HSE06 (relaxed in HSE06) + transition-state theory with r2SCAN prefactors run on vacant O site in low-density amorphous InGaZnO4 (mass density 5.24 g/cm³), 168-atom sample no. 2 (remark: a learned potential made the glass; not checked against measurements) finished: log10 of the effective defect diffusivity in cm²/s at 100 °C, Fermi level at the conduction band minimum, including trapping at charge 0 = -26.3, log10 of the effective defect diffusivity in cm²/s at 200 °C, Fermi level at the conduction band minimum, including trapping at charge 0 = -21.1, log10 of the effective defect diffusivity in cm²/s at 300 °C, Fermi level at the conduction band minimum, including trapping at charge 0 = -17.8, log10 of the effective defect diffusivity in cm²/s at 400 °C, Fermi level at the conduction band minimum, including trapping at charge 0 = -15.4